Simulation summary

We ran hybrid DFT (HSE06) on the (001) surface of Rb2SrSnTe4 (space group I-42m) (11.9 Å film) and found that its EA is 3.86 eV. We ran hybrid DFT (HSE06) on the Hf3GaN (110) surface (space group Cmcm, No. 63) (6.4-Å-thick slab) and found that its WF is 3.56 eV. We ran r2SCAN+D3(BJ) on carbon on the selenium site (C_{Se}) (site 2 of 3) in wurtzite-stannite Cu2CdSiSe4 (1/16 substitution) (remark: doubtful: it includes the strain energy of another functional's geometry) and found that its substitution energy is 3.53 eV. When the La7Bi3N2 (100) surface (space group Cmmm, No. 65) (7.7-Å-thick slab) is calculated with hybrid DFT (HSE06), the WF is 2.61 eV. When a thin film exposing the (110) face of HfTiMoNi (t ≈ 9 Å, outermost Ni atoms replaced with Co) is calculated with DFT-PBEsol, the avg. NN distance rNN is 2.564 Å, the z_max − z_min of the atomic positions is 6.715 Å and the nearest-neighbour distance from a substitution site to the rest of the slab is 2.438 Å. We ran r2SCAN-L on V3Te (space group Pm-3n) and found that its ΔEf is -0.11 eV/atom. We ran DFT-PBEsol on a neutral Ta vacancy in Ta4AlGe (space group I422) (24-atom cell, from the pure elements) and found that its defect formation energy is 2.74 eV. When niobium on the titanium site (Nb_{Ti}) in delta′-dititanium nitride (space group I41/amd, No. 141) (x_Nb = 5%) is calculated with hybrid DFT (HSE06), the DOS near EF (about ±0.4 eV) is 0.316 states/eV per atom.